Computed values

DFT-r2SCAN predicts that NbRhIn (space group Immm) has a field gradient Vzz (Nb) of -2.09 ×10²¹ V/m², a field gradient's asymmetry (Nb) of 0.78, a quadrupole coupling size (Nb) of 16.2 MHz, a highest NQR line (Nb) of 2.55 MHz, a field gradient Vzz (Rh) of -3.58 ×10²¹ V/m² and a field gradient's asymmetry (Rh) of 0.99. DFT-r2SCAN gives CaAg2In4 (space group Pnma, orthorhombic) a field gradient Vzz (Ca) of 1.59 ×10²¹ V/m², a field gradient's asymmetry (Ca) of 0.14, a quadrupole coupling size (Ca) of 1.57 MHz and a highest NQR line (Ca) of 0.335 MHz. DFT-r2SCAN gives KCe(CO3)(PO4) (space group P21, monoclinic) a field gradient Vzz (K) of 3.08 ×10²¹ V/m², a field gradient's asymmetry (K) of 0.62, a quadrupole coupling size (K) of 4.49 MHz, a highest NQR line (K) of 2.39 MHz, a field gradient Vzz (Ce) of 15.0 ×10²¹ V/m² and a field gradient's asymmetry (Ce) of 0.65. DFT-r2SCAN predicts that CsPbScF6 (space group P312, trigonal) has a field gradient Vzz (Sc) of 0.84 ×10²¹ V/m², a field gradient's asymmetry (Sc) of 0.00, a quadrupole coupling size (Sc) of 4.45 MHz, a highest NQR line (Sc) of 0.953 MHz, a field gradient Vzz (F) of 2.48 ×10²¹ V/m² and a field gradient's asymmetry (F) of 0.73. r2SCAN+rVV10 gives RhI3 (space group C2/m, monoclinic) a field gradient Vzz (Rh) of 1.37 ×10²¹ V/m² and a field gradient's asymmetry (Rh) of 0.04. DFT-r2SCAN gives Ag2BiV3S6 (space group P-62m, hexagonal) a field gradient Vzz (V) of -4.68 ×10²¹ V/m², a field gradient's asymmetry (V) of 0.35, a quadrupole coupling size (V) of 5.89 MHz and a highest NQR line (V) of 1.25 MHz. r2SCAN+U predicts that YVO3 (space group Imma, orthorhombic) has a field gradient Vzz (Y) of -10.5 ×10²¹ V/m², a field gradient's asymmetry (Y) of 0.61, a field gradient Vzz (V) of -5.73 ×10²¹ V/m², a field gradient's asymmetry (V) of 0.70, a quadrupole coupling size (V) of 7.20 MHz and a highest NQR line (V) of 1.46 MHz. DFT-r2SCAN gives WSb2S (space group C2/m, monoclinic) a field gradient Vzz (W) of -7.92 ×10²¹ V/m², a field gradient's asymmetry (W) of 0.85, a field gradient Vzz (S) of -3.04 ×10²¹ V/m², a field gradient's asymmetry (S) of 0.01, a quadrupole coupling size (S) of 5.10 MHz and a highest NQR line (S) of 2.55 MHz. DFT-r2SCAN predicts that ZnWO3F2 (space group Cmcm, orthorhombic) has a field gradient Vzz (F) of -6.92 ×10²¹ V/m² and a field gradient's asymmetry (F) of 0.78. DFT-r2SCAN gives Y2CoAl3 (space group R-3m) a field gradient Vzz (Y) of 3.99 ×10²¹ V/m², a field gradient's asymmetry (Y) of 0.06, a field gradient Vzz (Co) of 3.41 ×10²¹ V/m², a field gradient's asymmetry (Co) of 0.47, a quadrupole coupling size (Co) of 34.6 MHz and a highest NQR line (Co) of 7.25 MHz. DFT-r2SCAN predicts that NiPdSe2 (space group P-1, triclinic) has a field gradient Vzz (Ni) of -2.54 ×10²¹ V/m², a field gradient's asymmetry (Ni) of 0.67, a quadrupole coupling size (Ni) of 9.94 MHz and a highest NQR line (Ni) of 5.33 MHz. r2SCAN+U gives LiFeSiO4 (space group Pc) a field gradient Vzz (Si) of -0.97 ×10²¹ V/m² and a field gradient's asymmetry (Si) of 0.85. r2SCAN+rVV10 predicts that La6Ga2NF (space group Fm-3m, cubic) has a field gradient Vzz (F) of 0.00 ×10²¹ V/m². DFT-r2SCAN predicts that Pd4Cu3In (space group I4/mmm, tetragonal) has a field gradient Vzz (Pd) of -2.73 ×10²¹ V/m², a field gradient's asymmetry (Pd) of 0.61, a quadrupole coupling size (Pd) of 43.6 MHz, a highest NQR line (Pd) of 12.3 MHz, a field gradient Vzz (In) of -1.91 ×10²¹ V/m² and a field gradient's asymmetry (In) of 0.00. DFT-r2SCAN predicts that FrBiO3 (space group R-3) has a field gradient Vzz (Fr) of -3.50 ×10²¹ V/m², a field gradient's asymmetry (Fr) of 0.00, a field gradient Vzz (Bi) of 2.83 ×10²¹ V/m², a field gradient's asymmetry (Bi) of 0.00, a quadrupole coupling size (Bi) of 28.9 MHz and a highest NQR line (Bi) of 4.81 MHz. DFT-r2SCAN gives La2Cu5Si3 (space group Ibam, orthorhombic) a field gradient Vzz (La) of 5.09 ×10²¹ V/m², a field gradient's asymmetry (La) of 0.24, a quadrupole coupling size (La) of 25.4 MHz and a highest NQR line (La) of 5.40 MHz.